Ta2Se3 in P21/m (-3% biaxial strain in the (010) plane) was studied in DFT (r2SCAN), where its density of states within about 0.2 eV of the Fermi energy equals 0.378 states/eV per atom, its strain energy per atom equals 18.47 meV atom⁻¹ and its mean biaxial stress (tension positive) equals -5.284 GPa.
SnAuBa in Imm2 was studied in hybrid DFT (HSE06), where its density of states within about 0.2 eV of the Fermi energy equals 0.274 states/eV per atom.
Within hybrid DFT (HSE06), Ni2RhSc in P4/mmm (on the lattice of ScRhPt2) is found to have a density of states within about 0.2 eV of the Fermi energy of 0.370 states/eV per atom, a spin polarization near the Fermi level of -41.35 % and a maximum atom-resolved spin moment of 0.856 μB.
YCuNiGe2 in I-4m2 was studied in WC, where its density of states within about 0.2 eV of the Fermi energy equals 0.396 states/eV per atom.
Within HISS, NbCaBa2O6 in C2/m (-1.5% uniaxial strain along [100]) is found to have a density of states within about 0.2 eV of the Fermi energy of 0.609 states/eV per atom, a strain energy per atom of 0.008 meV atom⁻¹ and a uniaxial tensile stress (negative in compression) of -0.654 GPa.
Zr2HfO in Cmmm (on the lattice of HfTi2O) was studied in DFT-PBEsol, where its density of states within about 0.2 eV of the Fermi energy equals 0.395 states/eV per atom, its average band velocity magnitude at EF equals 5.284 10⁵ m/s, its polarization-averaged intraband plasma energy equals 5.068 eV and its product of resistivity and electron mean free path, averaged over directions equals 11.78 10⁻¹⁶ Ω m².
Mo3S2Se4 in P-3m1 was studied in rMGGAC, where its density of states within about 0.2 eV of the Fermi energy equals 0.384 states/eV per atom.
Al4RhLaSi2 in P4/mmm (on the lattice of SrRhAl4Si2) was studied in SG4, where its density of states within about 0.2 eV of the Fermi energy equals 0.315 states/eV per atom.
VTiC2 in R3m was studied in DFT (r2SCAN), where its density of states within about 0.2 eV of the Fermi energy equals 0.584 states/eV per atom and its average band velocity magnitude at EF equals 2.438 10⁵ m/s.
Within DFT (r2SCAN), Au5Y in F-43m is found to have a density of states within about 0.2 eV of the Fermi energy of 0.520 states/eV per atom, a GH of 24.44 GPa, an E_VRH of 69.08 GPa, a c11 of 161.6 GPa, a c12 of 118.0 GPa and a c44 of 26.42 GPa.
ReHfB2 in Amm2 was studied in WC, where its density of states within about 0.2 eV of the Fermi energy equals 0.435 states/eV per atom and its average band velocity magnitude at EF equals 4.335 10⁵ m/s.
Within HSE12s, V5Pb in Cmmm is found to have a density of states within about 0.2 eV of the Fermi energy of 0.543 states/eV per atom.
Within mBEEF, ZnCuLa2 in Pmm2 is found to have a density of states within about 0.2 eV of the Fermi energy of 0.708 states/eV per atom and an average band velocity magnitude at EF of 4.001 10⁵ m/s.
Within DFT (LDA), AlSc2Zr in P4/mmm is found to have a density of states within about 0.2 eV of the Fermi energy of 0.976 states/eV per atom and an average band velocity magnitude at EF of 2.778 10⁵ m/s.
Within HSE03, SnPd8Ge in C2/m is found to have a density of states within about 0.2 eV of the Fermi energy of 0.318 states/eV per atom.
Within DFT (r2SCAN), W2NbIr in Ama2 is found to have a density of states within about 0.2 eV of the Fermi energy of 0.930 states/eV per atom.
Within DFT (r2SCAN), Rh3AsP in I212121 (+2.4% biaxial strain in the (100) plane, other dimensions held) is found to have a density of states within about 0.2 eV of the Fermi energy of 0.503 states/eV per atom, a strain energy per atom of 24.02 meV atom⁻¹ and a mean biaxial stress (tension positive) of 10.24 GPa.
Within hybrid DFT (HSE06), Ru5Ag3 in Amm2 (on the lattice of Ru5Rh3) is found to have a density of states within about 0.2 eV of the Fermi energy of 0.666 states/eV per atom.
AgTeF6 in Fm-3m (+2.4% biaxial strain in the (111) plane) was studied in DFT (r2SCAN), where its density of states within about 0.2 eV of the Fermi energy equals 0.181 states/eV per atom, its strain energy per atom equals 1.252 meV atom⁻¹ and its mean biaxial stress (tension positive) equals 0.430 GPa.
Al3Cu2Ni in P-3m1 was studied in M11-L, where its density of states within about 0.2 eV of the Fermi energy equals 0.192 states/eV per atom.
Within DFT-PBEsol, VW2HfC4 in P4/mmm is found to have a density of states within about 0.2 eV of the Fermi energy of 0.444 states/eV per atom, a GH of 215.9 GPa, an E_VRH of 533.4 GPa, a c11 of 725.6 GPa, a c12 of 132.9 GPa and a c13 of 138.9 GPa.
RuIrSi2 in Pmn21 was studied in mBEEF, where its density of states within about 0.2 eV of the Fermi energy equals 0.265 states/eV per atom.
Within DFT (r2SCAN), D022 niobium trialuminide in I4/mmm (-2.4% biaxial strain in the (110) plane, other dimensions held) is found to have a density of states within about 0.2 eV of the Fermi energy of 0.139 states/eV per atom, a strain energy per atom of 21.89 meV atom⁻¹ and a mean biaxial stress (tension positive) of -9.844 GPa.
ZrAgAl in I4mm was studied in HISS, where its density of states within about 0.2 eV of the Fermi energy equals 0.327 states/eV per atom and its average band velocity magnitude at EF equals 6.102 10⁵ m/s.